DFT results

We ran hybrid DFT (HSE06) on a Nb_In center in InAlP2 (P-4m2) and found that its d_min(Nb–P), q = +2 is 2.40 angstrom, its displacement of Nb from the lattice site in charge state +2 is 0.02 angstrom, its d_min(Nb–P), q = +1 is 2.43 angstrom, its displacement of Nb from the lattice site in charge state +1 is 0.02 angstrom, its d_min(Nb–P), q = 0 is 2.46 angstrom and its displacement of Nb from the lattice site in charge state 0 is 0.01 angstrom.